First-principles data

HSE06 gives Mo on Zr's site in monoclinic ZrO2 (P21/c) (charge +1, spin 1/2, about C1 symmetry, nucleus: Zr with 7 O at 2.05 to 2.27 Å, 3.43 Å from the atom with the most spin) (remark: hardly checked against measurements for such a metal; the isotropic part is numerically unsure by about 3 MHz; the isotropic part lacks core polarization) a smallest-magnitude principal value of the ⁹¹Zr hyperfine tensor of -14.0 MHz, a zirconium-91 principal hyperfine coupling (intermediate in magnitude) of -14.8 MHz and a largest-magnitude principal value of the ⁹¹Zr hyperfine tensor of -18.4 MHz.
HSE06 gives N on O's site next to a vacancy of O in ZrSiO4 (I41/amd) (charge 0, spin 1/2, about Cs symmetry, nucleus: Zr with 1 N at 2.11 Å and 7 O at 2.14 to 2.34 Å, 3.55 Å from the atom with the most spin) (remark: this charge is never the stable one; the isotropic part is numerically unsure by about 3 MHz; the isotropic part lacks core polarization) a smallest-magnitude principal value of the ⁹¹Zr hyperfine tensor of -35.4 MHz, a zirconium-91 principal hyperfine coupling (intermediate in magnitude) of -35.7 MHz and a largest-magnitude principal value of the ⁹¹Zr hyperfine tensor of -48.1 MHz.
HSE06 predicts that a defect pair of Al replacing Zr and Ti replacing Hf in ordered Hf0.5Zr0.5O2 (No. 7) (polar orthorhombic phase, Hf and Zr in alternate (001) planes, charge 0, spin 1/2, about C1 symmetry, nucleus: Zr with 7 O at 2.03 to 2.30 Å, 3.69 Å from the atom with the most spin) (remark: a lower, rearranged state exists; the isotropic part is numerically unsure by about 3 MHz; the isotropic part lacks core polarization) has a smallest-magnitude principal value of the ⁹¹Zr hyperfine tensor of 1.79 MHz, a zirconium-91 principal hyperfine coupling (intermediate in magnitude) of 1.95 MHz and a largest-magnitude principal value of the ⁹¹Zr hyperfine tensor of 2.25 MHz.